PBEsol run on GdSc5TeO12 [P1] finished: formation energy = -3.13 eV/atom
PET-MAD-S 1.6 (machine-learned potential) run on SrPbF6 [Fm-3m] finished: formation energy = -2.93 eV/atom